{"compound": "In4Al3PAs6", "space_group": "R3m", "method": "DFT (PBEsol)", "theoretical minimum direct band gap [eV]": 0.382}
{"compound": "SnZnSeTe", "space_group": "Cc", "method": "DFT (PBEsol)", "remark": "doubtful: the gap is so narrow that the bands may be crossed or inverted", "theoretical minimum direct band gap [eV]": 0.642}
{"compound": "Rb2Ge3Te5", "space_group": "C2/m", "method": "hybrid DFT (HSE06)", "theoretical minimum direct band gap [eV]": 0.408}
{"compound": "Sr2LaTaO6", "space_group": "R-3", "system": "on the lattice of Ba2LaTaO6", "method": "DD-r2SCANH", "theoretical minimum direct band gap [eV]": 6.263}
{"compound": "Ca3SiO5", "space_group": "I4/mcm", "method": "rev-vdW-DF2", "theoretical minimum direct band gap [eV]": 4.139}
{"compound": "C12H16CdN2Se8", "space_group": "C2/m", "method": "r2SCAN0", "theoretical minimum direct band gap [eV]": 2.577}
{"compound": "Ga6PAs5", "space_group": "Cm", "method": "DFT (r2SCAN)", "theoretical minimum direct band gap [eV]": 1.153}
{"compound": "paraelectric barium monoaluminate", "system": "+2.4% biaxial strain in the (0001) plane", "method": "vdW-DF-cx", "theoretical minimum direct band gap [eV]": 4.048, "expt.": "unstrained BaAl2O4 (P63): band gap = 5.8 eV (approximate)"}
{"compound": "BaTiPb2O6", "space_group": "P4mm", "method": "SOGGA11-X", "theoretical minimum direct band gap [eV]": 4.338}
{"compound": "Ga4Al4P5As3", "space_group": "Pmm2", "system": "at 8 GPa", "method": "hybrid DFT (HSE06)", "theoretical minimum direct band gap [eV]": 2.062, "median optical excitation energy [eV]": 5.508}
{"compound": "CsRb3S2", "space_group": "P-4m2", "method": "LDA (VWN)", "theoretical minimum direct band gap [eV]": 1.765}
{"compound": "CH4N2Te", "space_group": "P21212", "system": "at 0.5 GPa", "method": "HSE06+D3", "theoretical minimum direct band gap [eV]": 2.921}